Calculated properties

At the HSE06+D3(BJ) level, an O vacancy near the interface of amorphous Al2O3 on monolayer WSe2 (4.9 Å into the amorphous Al2O3 from interface 2, at a site bonded to 3 Al) (remark: one site in one model) shows a net spin moment, q = 0 of 0.00 μ_B and a smallest Al-Al interatomic distance across the vacant site (charge state 0) of 2.66 Å.
At the HSE06 level, Al2O3/In0.5Ga0.5As(110) with Ga_As near the interface (distance into In0.5Ga0.5As from interface 2 of 9.1 Å, interface 2 being the lower (110) face of In0.5Ga0.5As against Al2O3, neighbours 2 Ga + 2 In) (remark: one site in one model) shows a net spin moment, q = +1 of 1 μ_B, a d(Ga–Ga), shortest bond of the Ga atom, q = +1 of 2.438 Å, an IAO partial charge on Ga (charge state +1) of -0.05 e and a largest atomic Hirshfeld spin population, on Ga, charge state +1 of 0.23 μ_B.